First-principles data

With DFT-r2SCAN, we obtain for Sn6Te2Se3 (space group C2, No. 5) an average distance from Se to its 6 nearest neighbors of 3.045 Å and an average distance from Te to its 6 nearest neighbors of 3.136 Å.
Calculations on Pb5SnSe6 (space group P2/m, No. 10) with DFT-HSE06 yield an average distance from Se to its 6 nearest neighbors of 3.073 Å.
With DFT-HSE06, we obtain for NaAcPb2Se2S2 (space group Imm2, No. 44) an average distance from Se to its 6 nearest neighbors of 3.067 Å.
Calculations on AcLaTl2TeSe3 (space group Pm, No. 6) with DFT-HSE06 yield an average distance from Se to its 6 nearest neighbors of 3.271 Å and an average distance from Te to its 6 nearest neighbors of 3.333 Å.
Calculations on ordered Ti4InN2Se0.5S0.5 (space group Imm2, No. 44) with DFT-r2SCAN yield an average distance from Se to its 6 nearest neighbors of 2.557 Å.
With DFT-PBEsol, we obtain for PbSn3TeSe3 (space group Amm2, No. 38) an average distance from Se to its 6 nearest neighbors of 3.022 Å.
With DFT-PBEsol, we obtain for ordered Pb3Sn2S3Te1.5Se0.5 (space group Cm, No. 8) an average distance from Se to its 6 nearest neighbors of 3.039 Å and an average distance from Te to its 6 nearest neighbors of 3.141 Å.
With DFT-HSE06, we obtain for Mg6TeSe5 (space group C2/m) an average distance from Se to its 6 nearest neighbors of 2.756 Å and an average distance from Te to its 6 nearest neighbors of 2.876 Å.
Calculations on Y4SnSbSe2 (space group P2/m, No. 10) with DFT-r2SCAN yield an average distance from Se to its 6 nearest neighbors of 2.991 Å.
With DFT-HSE06, we obtain for Mg6STe4Se (space group C2, No. 5) an average distance from Se to its 6 nearest neighbors of 2.814 Å and an average distance from Te to its 6 nearest neighbors of 2.936 Å.
Calculations on ordered HfTe0.75Se0.25 (space group C2, No. 5) with DFT-r2SCAN yield an average distance from Se to its 6 nearest neighbors of 2.804 Å and an average distance from Te to its 6 nearest neighbors of 2.862 Å.
With DFT-r2SCAN, we obtain for Nb8B4Sn2SeS (space group Imm2) an average distance from Se to its 6 nearest neighbors of 2.657 Å.
With r2SCAN+D3(BJ), we obtain for Nb5SeO (space group Cmmm, No. 65) an average distance from Se to its 6 nearest neighbors of 2.847 Å.
With DFT-r2SCAN, we obtain for Cd3S2Se (space group C2/c, No. 15) an average distance from Se to its 6 nearest neighbors of 2.813 Å.
Calculations on Pb4MgSe3S2 (space group P1, No. 1) with DFT-r2SCAN yield an average distance from Se to its 6 nearest neighbors of 3.034 Å.
With r2SCAN+D3(BJ), we obtain for Nb10Se3O (space group Amm2, No. 38) an average distance from Se to its 6 nearest neighbors of 2.791 Å.